DFT results

* an O vacancy near the interface of amorphous HfO2 on amorphous InGaZnO4, 2.8 Å into the amorphous InGaZnO4 from interface 2, at a site bonded to 1 Ga + 2 In + 1 Zn: TASK (remark: one site in one model; shallow levels aren't counted; the defect moves or rebonds away from this site; a lower structure may be missing) thermodynamically stable charge state for all Fermi levels in the gap of amorphous InGaZnO₄ 2 e
* O vacancy with added H near the amorphous Al₂O₃/amorphous InGaZnO₄ interface, 1.6 angstroms inside the InGaZnO₄ (amorphous) from interface 2: HSE06 hybrid DFT (remark: one site in one model; shallow levels aren't counted; the passivant doesn't stay bonded at the defect; includes a wider rearrangement of the stack; its depth differs with its charge) thermodynamically stable charge state for all Fermi levels in the gap of amorphous InGaZnO₄ 3 e
* H_i near the a-SiO₂/a-InGaZnO₄ interface, host a-SiO₂, depth from interface 2: 0.6 Å, bonded neighbors: 1 O at q = +1, 1 Si at q = -1: r2SCAN meta-GGA (remark: one site in one model; shallow levels aren't counted) thermodynamically stable charge state for all Fermi levels in the gap of amorphous InGaZnO₄ 1 e